Calculated properties

initially bare Si0.5Ge0.5(100), with buckled dimers (p(2×2)), after adsorbing 13.1 F per nm², 1.23 nm² cell by r2SCAN+rVV10 (remark: a rebuilt layer, which a real surface needn't reach; one random arrangement of the alloy) => mean Bader charge before the modification (lifted surface Si bonded to 3 F of the added atoms) 0.04 e, mean Bader charge after the modification (lifted surface Si bonded to 3 F of the added atoms) 2.65 e, mean length of the intact back bonds to Ge before the modification (lifted surface Si bonded to 3 F of the added atoms) 2.460 Å, mean length of the intact back bonds to Ge after the modification (lifted surface Si bonded to 3 F of the added atoms) 2.366 Å
B3 aluminum arsenide, copper interstitial, charge +1, no free-carrier scattering by PBEsol (partly with r2SCAN force constants) + T-matrix and Boltzmann transport (remark: the same calculation in r2SCAN missed its lab check on dopants that give free carriers; the defect's scattering is probably a little low) => threshold defect concentration (lowering the lattice thermal conductivity at 300 K by 10%) 2.7e+18 cm⁻³, threshold defect concentration (lowering the lattice thermal conductivity at 300 K by 50%) 5.2e+19 cm⁻³
reconstructed hydroxylated hexagonal La2O3(0001) (OH-terminated) with 5.0 OH/nm² replaced by Cl, reaction OH(surface) + HCl(g) → Cl(surface) + H2O(g), 1.20 nm² cell by RPBE//r2SCAN+rVV10 (remark: not checked against measurements; a rebuilt layer, which a real surface needn't reach) => mean reaction energy (from zero up to this coverage) -0.83 eV, mean reaction energy (from 2.5 per nm² up to this coverage) -0.80 eV
gas-phase reaction TiCpCl3 → TiCpCl2 + Cl by a collision-limit estimate on ωB97M(2)//PBE0-D3(BJ) (remark: not checked against measurements) => log10 of an upper bound on the high-pressure rate constant in s⁻¹ (200 °C) -21.4, log10 of an upper bound on the high-pressure rate constant in s⁻¹ (300 °C) -14.5, log10 of an upper bound on the high-pressure rate constant in s⁻¹ (400 °C) -9.7
dissociation of adsorbed CH3F into CH3* and F* on Al-terminated RuAl(100) by optB88-vdW//rev-vdW-DF2 (remark: not checked against measurements) => reaction energy (each species adsorbed separately) -2.87 eV
one Ca atom on free-standing graphene with a 21.8° tilt boundary of pentagons and heptagons by rev-vdW-DF2 on r2SCAN+rVV10 geometries (remark: the same calculation in r2SCAN+rVV10 missed its lab check) => binding energy (at its deepest site, against the free atom, positive if bound) 1.69 eV, energy relative to the free atom (at the transition state for passing through) 7.62 eV, energy relative to an adatom on the pristine sheet (at its deepest site) -0.77 eV, energy relative to an adatom on the pristine sheet (at the transition state for passing through) 8.54 eV
alpha-quartz silicon dioxide, hydrogen substituting for oxygen, in the growth that favours it most, with chemical potentials relative to the elements of -0.71 eV for H and -4.53 eV for O by r2SCAN with HSE06 band edges (remark: not checked against measurements) => formation energy with Fermi level at valence band top (charge +1) -1.71 eV, formation energy with Fermi level at valence band top (charge 0) 3.21 eV, formation energy with Fermi level at valence band top (charge -1) 8.57 eV, formation energy with Fermi level in mid gap 2.19 eV
hydroxylated monoclinic ZrO2(-111), with 4.5 bridging OH per nm², reaction O-H* + MoO2Cl2 → O-MoO2Cl* + HCl at a full inhibitor layer of butanal (bound by butanal + H* → C4H9O*; 3.0 per nm²), 1.33 nm² cell by rev-vdW-DF2//r2SCAN+rVV10 (remark: not checked against measurements; other bonds change too) => reaction energy (from the separated reactants to the separated products) -0.66 eV
elementary step AlHI2* + * → AlHI* + I* on Cu(111) by harmonic transition-state theory on r2SCAN+rVV10//rev-vdW-DF2 (remark: the same calculation in rev-vdW-DF2 missed its lab check on barriers; an adsorbate has partly split) => log10 of the backward rate constant in s⁻¹ (300 °C, per site at unit coverages) 11.5
a-InGaZnO4 (cooled at 3 K/ps) with interstitial Cl, mean over sites, Fermi level at the conduction band minimum, against ½Cl2 by HSE06 (relaxed in HSE06) (remark: a learned potential made the glass; not checked against measurements) => formation energy (charge -1) -0.54 eV
gaseous As(CF3)2, name: bis(trifluoromethyl)arsenic by ωB97M-V//ωB97X-D3(BJ) => As 4p share of the extra electron's orbital in the relaxed anion 89 %, C 2p share of the extra electron's orbital in the relaxed anion 5 %, F 2p share of the extra electron's orbital in the relaxed anion 5 %, root-mean-square radius of the extra electron's orbital in the relaxed anion 1.7 Å
gas-phase electron-impact dissociative ionization CoCl(CO) + e⁻ → CO⁺ + CoCl + 2e⁻ by PBE0-D3(BJ)//ωB97X-D3(BJ) (remark: not checked against measurements) => thermochemical threshold energy at 0 K 15.93 eV
CH3CCHC* → CH3C* + CHC* on Ni/Si-terminated NiSi(111) by harmonic transition-state theory on r2SCAN+rVV10//rev-vdW-DF2 (remark: the same calculation in rev-vdW-DF2 missed its lab check on barriers) => log10 of the forward rate constant in s⁻¹ (200 °C) -8.6, log10 of the forward rate constant in s⁻¹ (300 °C) -4.8, log10 of the forward rate constant in s⁻¹ (400 °C) -2.2, log10 of the backward rate constant in s⁻¹ (300 °C, per site at unit coverages) 1.4
Si(111), with one H on each top Si atom, C atom (in C5H3F6O2; bonded to 2 C and O) of reacted hexafluoroacetylacetone (enol) (turned into C5H3F6O2 (with H from the slab, on Si)), coverage 0.87 per nm² by HSE06 ΔSCF on r2SCAN+rVV10 geometries (remark: not checked against measurements; other products may be lower) => core-level C 1s binding-energy shift (relative to C bonded to O and 2 C in gaseous Hhfac, 1.31, 1.36 and 1.52 Å from its heavy neighbours) -2.74 eV
alpha-gallium(III) nitride, titanium interstitial, charge +3, spin 1/2, about Cs symmetry by r2SCAN on HSE06 geometries => net spin on all the Ga atoms 0.08 electrons, net spin on all the N atoms 0.10 electrons, net spin on all the Ti atoms 0.81 electrons
isolated neutral K–Mo diatomic system, lowest electronic state found, relative to the separate atoms by scalar-relativistic PBE0 (remark: not checked against measurements) => interaction energy (2 Å apart) 3.101 eV, interaction energy (2.2 Å apart) 1.612 eV, interaction energy (2.4 Å apart) 0.721 eV, interaction energy (2.6 Å apart) 0.143 eV, interaction energy (2.8 Å apart) -0.223 eV, interaction energy (3 Å apart) -0.437 eV
bare (110)-oriented tungsten surface, ordered monolayer of the thiol C11H22S (R-SH → RS* + ½ H2, R = undec-10-enyl), 3.54 molecules per nm², 1 per cell by optB88-vdW on rev-vdW-DF2 geometries (remark: this kind of calculation missed its lab check; such changes were mostly too negative; noisy by about 0.05 eV) => change in work function on coating -1.53 eV
amorphous In-Ga-Zn oxide (In:Ga:Zn = 1:3:2), O atom (bonded to 2 In, 1 Ga and 1 Zn at 1.87 to 2.24 Å), defect-free, quenched sample 2 by r2SCAN with semicore states (remark: such values missed their lab check; a learned potential made the glass) => quadrupole coupling C_Q of ¹⁷O -2.57 MHz
unimolecular decomposition of TeHI(g) to TeI(g) and H(g) by CCSD(T)//ωB97X-D3(BJ) (remark: not checked against measurements) => bond dissociation energy at 0 K 2.51 eV
the reaction Al(CH3)3F* + MoF4* → Al(CH3)2F* + Mo(CH3)F4* on Mo(110) by rev-vdW-DF2 => Al-C distance in the transition state (breaking bond) 2.51 Å, C-Mo distance in the transition state (forming bond) 2.52 Å, magnitude of the transition state's imaginary frequency (rigid slab) 260 cm-1, net Bader charge on the adsorbate in the transition state -2.07 e, zero-point correction to the forward barrier -0.01 eV
gas-phase reaction AsEt3 → AsHEt2 + C2H4 by ωB97M-V//PBE0-D3(BJ) (remark: not checked against measurements) => reaction enthalpy at 298 K 109.3 kJ/mol, Gibbs energy of reaction at 298 K and 1 bar 61 kJ/mol, Gibbs energy of reaction at 500 K and 1 bar 27 kJ/mol, Gibbs energy of reaction at 700 K and 1 bar -7 kJ/mol
bare Ru(0001), reaction Hf(OtBu)4 → C16H35HfO4* + H* (by C-H scission; Hf(OtBu)4 = tetrakis(tert-butoxo)hafnium) at a full inhibitor layer of butanal (bound by butanal → C4H7O* + ½ H2; 3.8 per nm²), 1.57 nm² cell, gas at 10 Pa by transition-state theory on optB88-vdW//r2SCAN+rVV10 (remark: not checked against measurements; the inhibitors move aside, over an unknown barrier; with estimated vibrations) => Arrhenius activation energy of the reaction from the adsorbed state (250 °C) 1.58 eV, log10 of the rate constant of the reaction from the adsorbed state in s⁻¹ (250 °C) -3.8, log10 of the reverse rate constant in s⁻¹ (250 °C) 12.1, log10 of the reaction probability per collision (250 °C) -12.5
the gas-phase dissociative ionization e⁻ + SnH2(SiH3) → SnH2 + SiH3⁺ + 2 e⁻ by B2GP-PLYP-D3(BJ)//ωB97X-D3(BJ) (remark: not checked against measurements) => thermochemical threshold energy at 0 K 9.76 eV
slab model of the tetragonal Hf0.5Zr0.5O2 (101) surface (P42/nmc, free-standing, 5 cation layers), indexed on a 3.6 × 3.6 × 5.2 Å cell, Hf and Zr in alternate planes, with 3 HCl taken up on each face per 45 Å² cell by PBEsol on r2SCAN+rVV10 geometries (remark: not checked against measurements) => energy of the crystal that it was cut from relative to the bulk monoclinic (P21/c) phase 106.6 meV per cation
reaction Ni(Cp)* → Ni* + (Cp)* on Al/Ni-terminated NiAl(110) precovered with 2.1 I per nm², 0.94 nm² cell by optB88-vdW//rev-vdW-DF2 (remark: the same calculation in rev-vdW-DF2 missed its lab check on clean surfaces' barriers; only an estimate, as no saddle converged) => activation barrier from the adsorbed reactant 1.56 eV, reverse activation barrier from the separately adsorbed products 0.46 eV, energy of the transition state less that on the clean surface, both relative to the gas -0.32 eV
AlN(10-10), with one NH2 on each top Al and one H on each top N, after replacing 2.2 NH2 per nm² by F, reaction NH2(surface) + HF(g) → F(surface) + NH3(g), 0.93 nm² cell by r2SCAN+rVV10 (remark: not checked against measurements) => mean reaction energy (from zero up to this coverage) -1.45 eV, mean reaction energy (from 1.1 per nm² up to this coverage) -1.46 eV
manganese at a Σ5 coincidence-site-lattice symmetric tilt boundary in fcc Ir, (210) plane and [001] tilt axis, 1.21 solute atoms per nm² by RPBE (remark: the same calculation in r2SCAN missed its lab check; the functionals disagree on the sign) => segregation energy from its most stable site in bulk Ir (negative if bound) (most stable site) 0.01 eV
interstitial H near the interfaces of the Si(001)/SiO2/Hf0.5Zr0.5O2 stack, 4.8 Å into the amorphous Hf0.5Zr0.5O2 from interface 2, the first interface of SiO2 with Hf0.5Zr0.5O2, bonded to 1 O at charge +1, bonded to 1 Hf + 2 Zr at charge -1 by DFT-HSE06 (remark: one site in one model; this method missed its lab check) => transition level above valence band of Si (+1/-1) 0.25 eV, transition level below conduction band of Si (+1/-1) 0.88 eV, transition level above valence band of amorphous SiO2 (+1/-1) 3.76 eV, transition level below conduction band of amorphous SiO2 (+1/-1) 3.72 eV, transition level above valence band of amorphous Hf0.5Zr0.5O2 (+1/-1) 3.46 eV, transition level below conduction band of amorphous Hf0.5Zr0.5O2 (+1/-1) 1.85 eV
electron-attachment-induced NH3 loss from gas-phase TaF5(NH3) giving TaF5⁻ by B2GP-PLYP-D3(BJ)//ωB97X-D3(BJ) (remark: not checked against measurements) => thermochemical threshold energy at 0 K 0.25 eV
the gas-phase dissociation RhOBr2 → RhBr2 + O by r2SCAN-D4//ωB97X-D3(BJ) (remark: not checked against measurements) => bond dissociation energy at 0 K 4.13 eV
SiF3-OSi(OH)3 + NH4⁺/F⁻ (aqueous Si–O cleavage, SiO2 cluster model), 3 further explicit waters, etchant at 1 mol/L, its parts already together, associative path by ωB97M-V/C-PCM//B3LYP-D4 (remark: this method missed its lab check) => Gibbs energy of the fourth intermediate relative to the separated reactants (adduct, 25 °C) -7.0 kJ/mol, Gibbs energy of the fifth transition state relative to the separated reactants (Si-O breaks, 25 °C) -7.0 kJ/mol, Gibbs energy of the product complex relative to the separated reactants (25 °C) -27.8 kJ/mol
Ce-doped monoclinic ZrO2 (P21/c) with 3.12% of cation sites substituted, stress-free, one quasi-random Zr31CeO64 cell by r2SCAN+rVV10 (remark: not checked against measurements) => energy relative to the polar Pca21 phase -27.6 meV per formula unit